Formula	Symmetry	Functional	Result
La₂SnCl₂	P-3m1	r2SCAN+rVV10	electrons per atom (filled shells, Sn 5p) 3.2; band centre from the valence band top (filled shells, Sn 5p) -0.77 eV; electrons per atom (filled shells, Cl 3p) 5.4; band centre from the valence band top (filled shells, Cl 3p) -5.34 eV
Na₄Fe₂O₅	P2₁/c	r2SCAN+U	electrons per atom (filled shells, Fe 3d) 5.8; band centre from the valence band top (filled shells, Fe 3d) -4.88 eV; electrons per atom (filled shells, O 2p) 5.2; band centre from the valence band top (filled shells, O 2p) -2.18 eV